LAK on r2SCAN geometries run on am-InGaZnO4, O atom (bonded to 2 In, 1 Ga and 1 Zn; 3.27 Å from the defect) at an O vacancy (charge +2; the missing O was bonded to 2 Ga and 1 Zn; nearest metals Ga at 2.3 Å, Zn at 2.4 Å, Ga at 2.4 Å, Ga at 3.1 Å and In at 3.5 Å) (remark: such values missed their lab check; a learned potential made the glass) finished: quadrupole coupling C_Q of ¹⁷O = -2.85 MHz
LAK on r2SCAN geometries run on amorphous Ga2O3, O atom (bonded to 3 Ga; 3.73 Å from the defect) at interstitial H (charge -1; as H on metal; nearest metals Ga at 1.6 Å, Ga at 1.9 Å, Ga at 2.8 Å, Ga at 2.9 Å and Ga at 2.9 Å) (remark: such values missed their lab check; a learned potential made the glass; usually not the lowest form at this charge) finished: quadrupole coupling C_Q of ¹⁷O = 5.02 MHz
LAK on r2SCAN geometries run on amorphous oxide with a metal composition of In:Ga:Zn = 4:2:3, O atom (bonded to 2 In and 2 Zn at 1.90 to 2.35 Å), melt-quench model no. 5, without defects (remark: such values missed their lab check; a learned potential made the glass) finished: quadrupole coupling C_Q of ¹⁷O = 1.12 MHz
HSE06 on r2SCAN geometries run on amorphous In-Zn oxide (In:Zn = 1:3), O atom (neighbours Zn at 1.95 Å (which has 4 O), Zn at 1.97 Å (4 O), In at 2.17 Å (6 O), In at 2.19 Å (5 O); 2.5 Å from the defect) at interstitial H (charge -1; as H on metal; nearest metals Zn at 1.8 Å, Zn at 1.9 Å, In at 2.1 Å, Zn at 2.9 Å and Zn at 3.0 Å) (remark: such values missed their lab check; a learned potential made the glass; usually not the lowest form at this charge) finished: quadrupole coupling C_Q of ¹⁷O = 1.86 MHz, field-gradient asymmetry η = 0.07
LAK on r2SCAN geometries run on amorphous InZnO_x (In/Zn = 1/5), O atom (bonded to 4 Zn; 3.28 Å from the defect) at an O vacancy holding one H (charge +1; as H on metal; the missing O was bonded to 4 Zn; nearest metals Zn at 1.9 Å, Zn at 2.0 Å, Zn at 2.0 Å, Zn at 2.8 Å and Zn at 3.1 Å) (remark: such values missed their lab check; a learned potential made the glass) finished: quadrupole coupling C_Q of ¹⁷O = 1.75 MHz
HSE06 on r2SCAN geometries run on amorphous InGaO_x (In/Ga = 3/1), O atom (neighbours In at 2.02 Å (which has 6 O), In at 2.04 Å (5 O), In at 2.06 Å (4 O); 2.4 Å from the defect) at interstitial H (charge -1; as H on metal; nearest metals In at 1.9 Å, In at 2.0 Å, In at 3.2 Å, In at 3.4 Å and In at 3.5 Å) (remark: such values missed their lab check; a learned potential made the glass; usually not the lowest form at this charge) finished: quadrupole coupling C_Q of ¹⁷O = 5.85 MHz, field-gradient asymmetry η = 0.39
r2SCAN run on amorphous In-Ga-Zn oxide (In:Ga:Zn = 1:3:2), O atom (bonded to 2 Ga and 1 Zn; to 1 In and 2 Ga without the defect; 3.53 Å from the defect) at interstitial H (charge -1; as a hydroxyl; nearest metals Ga at 2.4 Å, Zn at 2.6 Å, In at 3.0 Å, Ga at 3.1 Å and Zn at 3.3 Å) (remark: such values missed their lab check; a learned potential made the glass; metals trap two of the electrons, and in HSE06 such forms are almost never as stable as charge +1; includes a lasting rearrangement of the glass) finished: quadrupole coupling C_Q of ¹⁷O = 5.69 MHz, field-gradient asymmetry η = 0.73
LAK on r2SCAN geometries run on amorphous oxide with a metal composition of In:Ga:Zn = 1:1:4, O atom (bonded to 2 In and 1 Zn; 2.29 Å from the defect) at an O vacancy (charge +2; the missing O was bonded to 1 In, 1 Ga and 2 Zn; nearest metals Zn at 1.7 Å, Zn at 2.1 Å, Ga at 2.3 Å, In at 2.7 Å and Zn at 3.1 Å) (remark: such values missed their lab check; a learned potential made the glass) finished: quadrupole coupling C_Q of ¹⁷O = 4.23 MHz
r2SCAN run on amorphous In-Ga oxide (In:Ga = 1:1), O atom (bonded to 4 In; 3.56 Å from the defect) at an O vacancy (charge +2; the missing O was bonded to 2 In and 1 Ga; nearest metals In at 2.1 Å, In at 2.4 Å, Ga at 2.6 Å, Ga at 3.6 Å and In at 3.7 Å) (remark: such values missed their lab check; a learned potential made the glass; includes a lasting rearrangement of the glass) finished: quadrupole coupling C_Q of ¹⁷O = -2.95 MHz, field-gradient asymmetry η = 0.63
LAK on r2SCAN geometries run on amorphous oxide with a metal composition of In:Ga:Zn = 1:2:1, O atom (bonded to 3 Ga at 1.82 to 2.00 Å), melt-quench model no. 3, without defects (remark: such values missed their lab check; a learned potential made the glass) finished: quadrupole coupling C_Q of ¹⁷O = 5.15 MHz
HSE06 on r2SCAN geometries run on amorphous InZnO_x (In/Zn = 1/1), O atom (bonded to 2 In and 1 Zn; to 2 In and 2 Zn without the defect; 2.68 Å from the defect) at an O vacancy (charge 0; the missing O was bonded to 1 In and 3 Zn; nearest metals In at 1.7 Å, Zn at 1.7 Å, Zn at 1.7 Å, Zn at 2.6 Å and Zn at 3.3 Å) (remark: such values missed their lab check; a learned potential made the glass) finished: quadrupole coupling C_Q of ¹⁷O = 4.09 MHz
r2SCAN run on amorphous In-Ga-Zn oxide (In:Ga:Zn = 4:1:1), O atom (bonded to 4 In at 2.13 to 2.37 Å), defect-free, quenched sample 2 (remark: such values missed their lab check; a learned potential made the glass) finished: quadrupole coupling C_Q of ¹⁷O = -2.60 MHz, field-gradient asymmetry η = 0.48
LAK on r2SCAN geometries run on amorphous oxide with a metal composition of In:Ga:Zn = 3:1:2, O atom (bonded to 1 Ga and 3 Zn; 3.36 Å from the defect) at an O vacancy holding one H (charge +1; as H on metal; the missing O was bonded to 3 In; nearest metals In at 2.1 Å, In at 2.2 Å, In at 2.6 Å, Zn at 3.3 Å and Zn at 3.5 Å) (remark: such values missed their lab check; a learned potential made the glass) finished: quadrupole coupling C_Q of ¹⁷O = -3.35 MHz
LAK on r2SCAN geometries run on amorphous oxide with a metal composition of In:Ga:Zn = 1:3:6, O atom (bonded to 4 Zn at 1.92 to 2.02 Å), melt-quench model no. 2, without defects (remark: such values missed their lab check; a learned potential made the glass) finished: quadrupole coupling C_Q of ¹⁷O = 0.73 MHz
LAK on r2SCAN geometries run on amorphous oxide with a metal composition of In:Ga:Zn = 5:1:6, O atom (bonded to 1 In and 3 Zn; 2.82 Å from the defect) at interstitial H (charge -1; as a hydroxyl; nearest metals Zn at 2.1 Å, In at 2.4 Å, Zn at 2.5 Å, Zn at 2.6 Å and Zn at 2.9 Å) (remark: such values missed their lab check; a learned potential made the glass; the structure isn't a minimum in HSE06; it may ionize in a larger cell; metals trap two of the electrons, and in HSE06 such forms are almost never as stable as charge +1; includes a lasting rearrangement of the glass) finished: quadrupole coupling C_Q of ¹⁷O = 2.61 MHz
r2SCAN run on amorphous oxide with a metal composition of In:Ga:Zn = 5:1:3, O atom (bonded to 3 In; 2.92 Å from the defect) at an O vacancy holding one H (charge -1; as H on metal; the missing O was bonded to 3 In and 1 Zn; nearest metals In at 1.7 Å, Zn at 2.1 Å, In at 2.5 Å, In at 2.6 Å and In at 3.4 Å) (remark: such values missed their lab check; a learned potential made the glass; it may ionize in a larger cell; metals trap two of the electrons, and in HSE06 such forms are almost never as stable as charge +1) finished: quadrupole coupling C_Q of ¹⁷O = 4.64 MHz, field-gradient asymmetry η = 0.66
HSE06 on r2SCAN geometries run on amorphous oxide with a metal composition of In:Ga:Zn = 1:1:2, O atom (bonded to 1 Ga and 2 Zn at 1.82 to 1.95 Å), melt-quench model no. 4, without defects (remark: such values missed their lab check; a learned potential made the glass) finished: quadrupole coupling C_Q of ¹⁷O = 4.52 MHz
LAK on r2SCAN geometries run on am-In2O3, O atom (bonded to 3 In; 2.37 Å from the defect) at interstitial H (charge -1; as H on metal; nearest metals In at 1.8 Å, In at 2.0 Å, In at 2.5 Å, In at 3.3 Å and In at 3.7 Å) (remark: such values missed their lab check; a learned potential made the glass; usually not the lowest form at this charge) finished: quadrupole coupling C_Q of ¹⁷O = 5.41 MHz
LAK on r2SCAN geometries run on amorphous GaZnO_x (Ga/Zn = 1/2), O atom (bonded to 1 Ga and 3 Zn; 2.58 Å from the defect) at an O vacancy holding two H (charge 0; as two H on metals; the missing O was bonded to 1 Ga and 3 Zn; nearest metals Zn at 1.6 Å, Ga at 1.9 Å, Zn at 1.9 Å, Zn at 3.0 Å and Zn at 3.2 Å) (remark: such values missed their lab check; a learned potential made the glass) finished: quadrupole coupling C_Q of ¹⁷O = -2.18 MHz
LAK on r2SCAN geometries run on amorphous oxide with a metal composition of In:Ga:Zn = 1:4:1, O atom (bonded to 1 Ga and 3 Zn; 3.55 Å from the defect) at an O vacancy holding one H (charge +1; as H on metal; the missing O was bonded to 3 Ga; nearest metals Ga at 1.8 Å, Ga at 2.0 Å, Ga at 2.2 Å, Ga at 3.1 Å and Zn at 3.1 Å) (remark: such values missed their lab check; a learned potential made the glass) finished: quadrupole coupling C_Q of ¹⁷O = 2.57 MHz
r2SCAN run on amorphous oxide with a metal composition of In:Ga:Zn = 2:1:1, O atom (bonded to 1 In, 1 Ga and 1 Zn; to 1 In, 2 Ga and 1 Zn without the defect; 2.71 Å from the defect) at an O vacancy holding one H (charge +1; as H on metal; the missing O was bonded to 1 In, 1 Ga and 1 Zn; nearest metals Zn at 1.7 Å, In at 2.1 Å, Ga at 2.5 Å, Ga at 3.0 Å and Zn at 3.6 Å) (remark: such values missed their lab check; a learned potential made the glass; includes a lasting rearrangement of the glass) finished: quadrupole coupling C_Q of ¹⁷O = 5.84 MHz, field-gradient asymmetry η = 0.53